{"formula": "rearranged model of F-containing a-HfO2 with HF adsorbed at an areal density of 6.7 nm⁻²", "case": "periodic surface cell, 1.20 nm² in area", "xc": "r2SCAN+rVV10", "remark": "a rebuilt layer, which a real surface needn't reach; from a provisional projection; one patch of a glass that a learned potential made", "mean ICOHP of the intact back bonds to Hf before the modification (lifted surface O bonded to 2 H of the added atoms) [eV]": -7.12, "mean ICOHP of the intact back bonds to Hf after the modification (lifted surface O bonded to 2 H of the added atoms) [eV]": -3.94}